half-Heusler HfCoSb [F-43m] / HSE06, corrected for spin-orbit coupling / formation energy from the elements -0.60 eV/atom
trigonal CaZn<sub>2</sub>P<sub>2</sub> [P-3m1] / AM05 / calculated minimum vertical gap between the valence and conduction bands 1.05 eV